Simulation summary

| Crystal | Space group | expt. | Theory | Result |
|---|---|---|---|---|
| Cu2C3Se3 | P-1 | - | r2SCAN | volumetric mass density 4.97 g/cm³; ΔE vs. competing phases 275 meV atom⁻¹; cohesive energy per atom 4.60 eV atom⁻¹; electronic DOS g(EF) 0.11 per eV per atom |
| La5Zn2O2 | Ima2 | - | r2SCAN+rVV10 | volumetric mass density 6.09 g/cm³; ΔE vs. competing phases 74 meV atom⁻¹; cohesive energy per atom 4.82 eV atom⁻¹; electronic DOS g(EF) 0.54 per eV per atom |
| Zr5Sb4 | P63/mcm | - | r2SCAN | volumetric mass density 7.81 g/cm³; ΔE vs. competing phases 49 meV atom⁻¹; cohesive energy per atom 5.05 eV atom⁻¹; electronic DOS g(EF) 0.70 per eV per atom |
| MgCu2 | P63/mmc | MgCu2 (Fd-3m): density 5.76 g/cm³ (single crystal, 298 K) | r2SCAN | volumetric mass density 5.97 g/cm³; cohesive energy per atom 3.29 eV atom⁻¹; electronic DOS g(EF) 0.342 per eV per atom |
| SrIrIn4 | Pmma | - | r2SCAN+rVV10 | volumetric mass density 8.59 g/cm³; ΔE vs. competing phases -17 meV atom⁻¹; cohesive energy per atom 3.83 eV atom⁻¹; electronic DOS g(EF) 0.23 per eV per atom |
| zircon-type calcium chromate | - | density 3.22 g/cm³ (293 K) | r2SCAN | volumetric mass density 3.17 g/cm³; ΔE vs. competing phases -173 meV atom⁻¹; cohesive energy per atom 5.35 eV atom⁻¹ |
| lithium fluorosulfonate | C2/m | - | r2SCAN+rVV10 | volumetric mass density 2.41 g/cm³; ΔE vs. competing phases -31 meV atom⁻¹; cohesive energy per atom 4.28 eV atom⁻¹ |
| Y2ScNi | Pnma | - | PBEsol | volumetric mass density 5.01 g/cm³; ΔE vs. competing phases 25 meV atom⁻¹; electronic DOS g(EF) 1.02 per eV per atom |
| Ba3Bi2MgO9 | P63/mmc | - | r2SCAN+rVV10 | volumetric mass density 7.32 g/cm³; ΔE vs. competing phases 37 meV atom⁻¹; cohesive energy per atom 4.84 eV atom⁻¹ |
| Y3PTe3 | P21/m | - | r2SCAN+rVV10 | volumetric mass density 5.29 g/cm³; ΔE vs. competing phases 66 meV atom⁻¹; cohesive energy per atom 5.12 eV atom⁻¹; electronic DOS g(EF) 0.10 per eV per atom |
| AgPd5Te8 | F-43m | - | r2SCAN | volumetric mass density 7.53 g/cm³; ΔE vs. competing phases 41 meV atom⁻¹; cohesive energy per atom 3.25 eV atom⁻¹; electronic DOS g(EF) 0.62 per eV per atom |
| Tl-2234 | I4/mmm | - | r2SCAN+rVV10 | volumetric mass density 6.69 g/cm³; ΔE vs. competing phases 2 meV atom⁻¹; cohesive energy per atom 4.76 eV atom⁻¹; electronic DOS g(EF) 0.10 per eV per atom |
| Ag2ZnSiTe4 | I-4 | - | r2SCAN+rVV10 | volumetric mass density 5.80 g/cm³; ΔE vs. competing phases 1 meV atom⁻¹; cohesive energy per atom 3.05 eV atom⁻¹ |
| diruthenium phosphide | Pnma | density 9.855 g/cm³ (x-ray) | r2SCAN | volumetric mass density 9.82 g/cm³; cohesive energy per atom 5.77 eV atom⁻¹; electronic DOS g(EF) 0.473 per eV per atom |
| Ti5Se | C2/m | - | r2SCAN | volumetric mass density 5.24 g/cm³; ΔE vs. competing phases 177 meV atom⁻¹; cohesive energy per atom 4.62 eV atom⁻¹; electronic DOS g(EF) 0.81 per eV per atom |
| Zr4Ru2In5 | P2/m | - | r2SCAN | volumetric mass density 8.12 g/cm³; ΔE vs. competing phases 23 meV atom⁻¹; cohesive energy per atom 4.78 eV atom⁻¹; electronic DOS g(EF) 0.56 per eV per atom |
| Mg2Ti3O8 | P63mc | - | r2SCAN+rVV10 | volumetric mass density 3.80 g/cm³; ΔE vs. competing phases 52 meV atom⁻¹; cohesive energy per atom 6.42 eV atom⁻¹ |
| HgCd2Te3 | Cc | - | r2SCAN | volumetric mass density 6.33 g/cm³; ΔE vs. competing phases 4 meV atom⁻¹; cohesive energy per atom 2.01 eV atom⁻¹ |
| Mg8CoPd40Sb7 | I4/mmm | - | r2SCAN | volumetric mass density 9.51 g/cm³; ΔE vs. competing phases 28 meV atom⁻¹; cohesive energy per atom 4.03 eV atom⁻¹; electronic DOS g(EF) 0.33 per eV per atom |
| Cs3SrEu4Mo8O32 | F222 | - | r2SCAN | volumetric mass density 5.19 g/cm³; ΔE vs. competing phases 5 meV atom⁻¹; cohesive energy per atom 5.65 eV atom⁻¹; electronic DOS g(EF) 0.32 per eV per atom |
| Sc3P2S | Immm | - | r2SCAN | volumetric mass density 3.44 g/cm³; ΔE vs. competing phases -7 meV atom⁻¹; cohesive energy per atom 5.53 eV atom⁻¹; electronic DOS g(EF) 0.27 per eV per atom |
| BaNi3Si2 | P63/mmc | - | r2SCAN | volumetric mass density 6.09 g/cm³; ΔE vs. competing phases 41 meV atom⁻¹; cohesive energy per atom 4.72 eV atom⁻¹; electronic DOS g(EF) 0.59 per eV per atom |
| LaZnSn | P63/mmc | - | r2SCAN | volumetric mass density 6.80 g/cm³; ΔE vs. competing phases -90 meV atom⁻¹; cohesive energy per atom 3.66 eV atom⁻¹; electronic DOS g(EF) 0.15 per eV per atom |
| Y3PtO | Cmcm | - | r2SCAN+rVV10 | volumetric mass density 7.76 g/cm³; ΔE vs. competing phases 48 meV atom⁻¹; cohesive energy per atom 6.24 eV atom⁻¹; electronic DOS g(EF) 0.67 per eV per atom |
| LiBa4CuO4(CO3)2 | I-42m | - | r2SCAN | volumetric mass density 5.27 g/cm³; ΔE vs. competing phases -27 meV atom⁻¹; cohesive energy per atom 5.50 eV atom⁻¹ |
| Mg2MnF6 | P42/mnm | - | r2SCAN+rVV10 | volumetric mass density 3.50 g/cm³; ΔE vs. competing phases 9 meV atom⁻¹; cohesive energy per atom 4.92 eV atom⁻¹ |
| AcSc11Al12N24 | Pm | - | r2SCAN | volumetric mass density 3.82 g/cm³; ΔE vs. competing phases 223 meV atom⁻¹; cohesive energy per atom 5.94 eV atom⁻¹ |
| WSi15N32 | R-3 | - | r2SCAN | volumetric mass density 4.85 g/cm³; ΔE vs. competing phases 466 meV atom⁻¹; cohesive energy per atom 5.33 eV atom⁻¹ |
| Mn4RuSi3 | P-31m | - | r2SCAN | volumetric mass density 6.34 g/cm³; ΔE vs. competing phases 24 meV atom⁻¹; cohesive energy per atom 4.57 eV atom⁻¹; electronic DOS g(EF) 0.34 per eV per atom |
| TmPt8 | I4/mmm | - | r2SCAN | volumetric mass density 20.05 g/cm³; ΔE vs. competing phases 14 meV atom⁻¹; electronic DOS g(EF) 1.07 per eV per atom |
| ordered Ga0.5Al0.5N | P3m1 | - | r2SCAN | volumetric mass density 4.75 g/cm³; ΔE vs. competing phases 8 meV atom⁻¹; cohesive energy per atom 5.14 eV atom⁻¹ |
| Sr4In2N | I41/amd | density 4.69 g/cm³ (tetragonal, calculated from X-ray cell) | r2SCAN+rVV10 | volumetric mass density 4.76 g/cm³; ΔE vs. competing phases -26 meV atom⁻¹; cohesive energy per atom 3.22 eV atom⁻¹; electronic DOS g(EF) 0.43 per eV per atom |